Computed values

crystal	case	functional	remark	log10(k<sub>∞</sub>/cm³ molecule⁻¹ s⁻¹) at 100 °C	log10(k<sub>∞</sub>/cm³ molecule⁻¹ s⁻¹) at 200 °C	log10(k<sub>∞</sub>/cm³ molecule⁻¹ s⁻¹) at 300 °C	log10(k<sub>∞</sub>/cm³ molecule⁻¹ s⁻¹) at 400 °C
gas-phase reaction MoOCl4 + SiH(OSiH3)3 → MoH(OSi(OSiH3)3)Cl4	second reactant: a molecular model of a hydride; surface modeled: silica	transition-state theory with Eckart tunneling on PBE0-D3(BJ)//ωB97X-D3(BJ)	not checked against measurements	-28.3	-25.7	-24.0	-22.8
the gas-phase addition RuO4 + HCHO → RuO2(HCOO)(OH)	-	transition-state theory with Eckart tunneling on ωB97M-V//ωB97X-D3(BJ)	not checked against measurements; spin-contaminated; part of the path wasn't followed, so the barrier may be higher; may be far slower at low pressure	-19.8	-18.3	-17.2	-16.5
vapor-phase conversion of RhCl(CO)<sub>2</sub> and SiH<sub>3</sub> into Rh(CO)<sub>2</sub> and SiH<sub>3</sub>Cl by an abstraction mechanism	-	transition-state theory with Eckart tunneling on ωB97M-V//ωB97X-D3(BJ)	not checked against measurements; in ωB97M-V at 300 °C it's limited by collisions, so only an upper bound; overstated, as the saddle lies below the reactants	-9.4	-9.3	-9.3	-9.2
Rh(PF3)2 + HCl abstraction channel of the gas-phase H + RhCl(PF3)2 reaction	-	transition-state theory with Eckart tunneling on r2SCAN-D4//ωB97X-D3(BJ)	not checked against measurements; in ωB97M-V at 300 °C it's limited by collisions, so only an upper bound; part of the path wasn't followed, so the barrier may be higher; overstated, as the saddle lies below the reactants	-8.7	-8.6	-8.6	-8.5
gas-phase formation of NbHCl<sub>4</sub> and SiH<sub>3</sub>SiH<sub>2</sub>Cl from NbCl<sub>5</sub> and Si<sub>2</sub>H<sub>6</sub> via ligand exchange	-	transition-state theory with Eckart tunneling on PBE0-D3(BJ)//ωB97X-D3(BJ)	not checked against measurements	-23.2	-21.3	-20.1	-19.2
gas-phase reaction Si(CH3)3(OCH3) + cyclo[CH2SiH2CH2SiH2] → Si(CH3)3(CH2SiH2CH2SiH2OCH3)	second reactant: a molecular model of a carbosilane ring of two Si; surface modeled: a low-k organosilicate	transition-state theory with Eckart tunneling on ωB97M-V//ωB97X-D3(BJ)	not checked against measurements	-38.9	-34.1	-31.0	-28.7
the gas-phase addition WOCl4 + H2O → W(OH)2Cl4	-	transition-state theory with Eckart tunneling on ωB97M-V//ωB97X-D3(BJ)	not checked against measurements; may be far slower at low pressure	-25.8	-23.3	-21.5	-20.3
gas-phase reaction HfCpCl3 + cyclo[NHSiH2NHSiH2] → Hf(cyclo[NSiH2NHSiH2])CpCl2 + HCl	second reactant: a molecular model of a silazane ring of two Si; surface modeled: silicon nitride	transition-state theory with Eckart tunneling on PBE0-D3(BJ)//ωB97X-D3(BJ)	not checked against measurements; a structure keeps a stray imaginary mode; a lower saddle may exist	-21.6	-20.4	-19.6	-19.0
gas-phase ligand exchange Ru(C2H5)Cp(CO)2 + SiH3N(CH3)2 → Ru(N(CH3)2)Cp(CO)2 + SiH3CH2CH3	-	transition-state theory with Eckart tunneling on PW6B95-D3(BJ)//ωB97X-D3(BJ)	not checked against measurements; part of the path wasn't followed, so the barrier may be higher	-51.1	-43.8	-39.0	-35.6
the gas-phase ligand exchange TaF5 + SiCl4 → TaClF4 + SiCl3F	-	transition-state theory with Eckart tunneling on CCSD(T)//ωB97X-D3(BJ)	not checked against measurements; its basis overbinds saddles with such heavy atoms, so the barrier is probably too low	-22.6	-20.9	-19.8	-19.0
gas-phase protolysis Ir(EtCp)(chd) + HCOOH → Ir(HCOO)(chd) + EtCpH	EtCpH: 1-ethylcyclopentadiene, chd: 1,3-cyclohexadiene	transition-state theory with Eckart tunneling on ωB97M-V//ωB97X-D3(BJ)	this method missed its lab check on rates	-35.3	-31.1	-28.3	-26.3
the gas-phase silylation NbBr5 + SiH4 → Nb(SiH3)Br4 + HBr	-	transition-state theory with Eckart tunneling on r2SCAN-D4//ωB97X-D3(BJ)	not checked against measurements	-29.2	-25.7	-23.5	-21.9
the gas-phase reaction HfCpCl3 + Si(OH)(CH3)(OSiH3)2 → Hf(OSi(CH3)(OSiH3)2)Cl3 + CpH	second reactant: a molecular model of a silanol beside a methyl; surface modeled: a low-k organosilicate	transition-state theory with Eckart tunneling on PBE0-D3(BJ)//ωB97X-D3(BJ)	not checked against measurements; another of the model's groups binds in the highest saddle, which may lie too low	-24.6	-23.3	-22.4	-21.8
gas-phase abstraction from MoF<sub>6</sub> by atomic hydrogen to form MoF<sub>5</sub> and HF	-	transition-state theory with Eckart tunneling on ωB97M-V//ωB97X-D3(BJ)	not checked against measurements	-14.2	-13.3	-12.6	-12.1
vapor-phase conversion of HfCl<sub>4</sub> and CH<sub>3</sub> into HfCl<sub>3</sub> and CH<sub>3</sub>Cl by an abstraction mechanism	-	transition-state theory with Eckart tunneling on ωB97M-V//ωB97X-D3(BJ)	not checked against measurements; strong spin-orbit coupling is left out	-29.7	-26.0	-23.6	-21.9
WO<sub>2</sub>Cl<sub>2</sub> + HCl → WO(OH)Cl<sub>3</sub> (addition, gas phase)	-	transition-state theory with Eckart tunneling on CCSD(T)//ωB97X-D3(BJ)	not checked against measurements; part of the path wasn't followed, so the barrier may be higher; may be far slower at low pressure; its basis overbinds saddles with such heavy atoms, so the barrier is probably too low	-19.6	-18.3	-17.4	-16.8